Computed values

With SevenNet-l3i5 (machine-learned potential), we obtain for VSn3S7Se (space group No. 156) (remark: doubtful: it includes the strain energy of another functional's geometry) an energy of formation of -0.4 eV/atom.
With DFT (PBEsol), we obtain for BaGe4O9 (space group P321) (+0.8% biaxial strain in the (11-20) plane) an energy relative to the unstrained cell of 0.840 meV/atom and a mean in-plane stress, positive in tension of 1.269 GPa.
With MS-B86bl, we obtain for YAu2GaAl (space group No. 129) a reflectance at 589 nm of 51.70 %, a refractive index at 589 nm of 2.311, an extinction coefficient at 589 nm of 2.859, a refractive index at 193 nm of 0.963 and an extinction coefficient at 193 nm of 1.993.
Calculations on Mo2RhNi (space group No. 123) with DFT (PBEsol) yield a density of states within about 0.2 eV of the Fermi level of 0.889 states/eV per atom, a mean Fermi velocity of 3.937 10⁵ m/s, a shear modulus (Hill average) of 134.5 GPa, a Young's modulus (Hill average) of 347.4 GPa, an elastic constant C11 of 525.4 GPa and an elastic constant C12 of 109.0 GPa.